{"formula": "Fe₂GaNi₅", "sg": "Cmmm, No. 65", "case": "(100) surface plane", "xc": "r2SCAN", "surface energy σ [J/m²]": 2.18}
{"formula": "PrPd2Cu3", "sg": "Imm2", "case": "(101) surface", "xc": "RPA, on RPBE's structures", "RPA adsorption energy of H [eV]": -0.54, "E_ads^RPA(CO) [eV]": -0.54, "ΔE_H* − ΔE_CO* at the RPA level [eV]": 0.00}
{"formula": "CaCu₂Si₂", "sg": "I4/mmm, No. 139", "case": "(103) surface plane", "xc": "r2SCAN", "WF [eV]": 3.92}
{"formula": "BIr₆Zr₂", "sg": "Fm3̄m, No. 225", "xc": "r2SCAN", "modulus of rigidity (G) [GPa]": 154, "Young's modulus [GPa]": 392}